First-principles data

Li3H3As2 (space group Pm)
functional: RPA@r2SCAN
energy of formation: -0.31 eV per atom

CdMg2SeTe2 (space group I-4m2)
functional: PET-OMAD-S (machine-learned potential)
energy of formation: -0.79 eV per atom

ZnTaPt2 (space group Pmm2)
functional: DFT (PBEsol)
energy of formation: -0.53 eV per atom

CaZnCN (space group P4/nmm)
functional: DFT-LDA
remark: doubtful: it includes the strain energy of another functional's geometry
energy of formation: -0.38 eV per atom

Mg2AuIn (space group Cmmm)
functional: DFT-LDA
energy of formation: -0.35 eV per atom

SrCaLi2Sn2 (space group P-3m1)
functional: DFT-LDA
remark: doubtful: it includes the strain energy of another functional's geometry
energy of formation: -0.58 eV per atom

Ba3PbSbSe2Br (space group Immm)
functional: r2SCAN+rVV10
remark: doubtful: it includes the strain energy of another functional's geometry
energy of formation: -1.71 eV per atom

RhPdCuAl (space group F-43m)
functional: r2SCAN+D3(BJ)
energy of formation: -0.65 eV per atom

antiperovskite Ti3InN
functional: rVV10
energy of formation: -0.85 eV per atom

Cd6ZnTe7 (space group R3m)
functional: r2SCAN-L
remark: doubtful: it includes the strain energy of another functional's geometry
energy of formation: -0.52 eV per atom

Ge4Sn2SiC (space group Pm)
functional: HSE06 hybrid DFT
energy of formation: 0.45 eV per atom

Hg3NI3 (space group Pm)
functional: DFT-LDA
energy of formation: -0.13 eV per atom

NbCu2Ag (space group P4/mmm)
functional: r2SCAN meta-GGA
energy of formation: 0.12 eV per atom

In2SnSb (space group R3m)
functional: r2SCAN+SOC
remark: doubtful: it includes the strain energy of another functional's geometry
energy of formation: 0.06 eV per atom

Sn2SeTe (space group P4/nmm)
functional: DFT (PBEsol)
energy of formation: -0.35 eV per atom

LuIn3GaN5 (space group R3m)
functional: PET-OMAD-S (machine-learned potential)
energy of formation: -0.36 eV per atom

Au2CuSiTe4 (space group I-4)
functional: optB88-vdW
energy of formation: -0.03 eV per atom

In4AlGaP4Sb2 (space group P1)
functional: rev-vdW-DF2
remark: doubtful: it includes the strain energy of another functional's geometry
energy of formation: -0.19 eV per atom

GaAl2As2Sb (space group I-4m2)
functional: DFT (PBEsol)
energy of formation: -0.25 eV per atom

Hf3S2SeTe3 (space group R3)
functional: r2SCAN+D3(BJ)
energy of formation: -1.37 eV per atom

AuPbAs (space group R3m)
functional: DFT-LDA
remark: doubtful: it includes the strain energy of another functional's geometry
energy of formation: 0.36 eV per atom

K3HCl2 (space group P-3m1)
functional: r2SCAN+rVV10
energy of formation: -1.61 eV per atom

ZrHfS3Te (space group P3m1)
functional: r2SCAN+rVV10
energy of formation: -1.65 eV per atom

Co2PdPtNi8 (space group C2/m)
functional: DFT (PBEsol)
remark: doubtful: it relaxed to a cell whose proportions differ from the given one's by over 8%
energy of formation: 0.01 eV per atom